Computed values

Compound; Space group; Case; Theory; Result
GeSi₃; C2/m, #12; (100)-oriented surface, 12.6 Å film, hydrogen-capped; LDA; electron affinity 4.02 eV
Al2TaNbO8; Cmmm; -; HSE06@PBE; computed band gap 3.55 eV
TaWO₄ (tantalum tungsten oxide); P6̄m2, #187; substitutional Nb impurity at the Ta site, 1 in 4; rVV10; substitution energy 0.07 eV
SnSiO₄; Cmmm, #65; (010)-oriented surface, 12.8 Å film; PET-OMAD-S+D3(BJ) (machine-learned potential); surface energy 1.64 J/m²
TiPdSi₂ (titanium palladium silicide); P2₁/m, #11; (010)-oriented surface, 3.5 Å film; PBEsol; density of states within about 0.2 eV of the Fermi level 0.784 states/eV per atom
wolframite InTaO₄; -; (010)-oriented surface, 11.6 Å film; MACE-MPA-0+D3(BJ) (machine-learned potential); surface energy 1.07 J/m²
ZrN (zirconium nitride); -; (101̄0)-oriented slab, about 8 Å thick; PBEsol; "lattice constant a 3.157 Å; lattice constant b 5.431 Å; mean distance to the nearest neighbour 2.221 Å; height between the outermost atoms 6.884 Å"
MnB₂ (manganese boride); P6/mmm, #191; substitutional Zr impurity at the Mn site, 1 in 8; MACE-MPA-0 (machine-learned potential); substitution energy -0.49 eV
MoAlB MAB phase; -; neutral Al vacancy, 30-atom cell, from the pure elements; r2SCAN; formation energy 1.57 eV
BaScAlB₂O₇; R3, #146; -; PBE; "mean electronic relative permittivity 2.643; long-wavelength refractive index (mean over directions) 1.626; birefringence (extraordinary less ordinary index) -0.046"
ZrTiN₂ (zirconium titanium nitride); P4/mmm, #123; -; LDA; volume 10.4 Å³ per atom
intermetallic Hf₄Ni₄AlSn; P4/m, #83; -; PBE; "density 10.99 g/cm³; mean distance to the nearest neighbour 2.616 Å; lattice constant a 7.029 Å; lattice constant c 3.347 Å; mean distance from Sn to its 14 nearest neighbours 3.089 Å; mean distance from Al to its 14 nearest neighbours 2.998 Å"
HfVS4; C2/m; -; optB88-vdW; net magnetic moment 0.17 μB per atom
ZnS; -; (10-10) film, about 10 Å thick; PBE; ionization potential 6.00 eV
HfMoCN; P3m1; -; SevenNet-l3i5 (machine-learned potential); formation energy -0.60 eV per atom
In₅PAs₄; R3m, #160; (112̄0)-oriented surface, 6.4 Å film; PBEsol; electron affinity 4.57 eV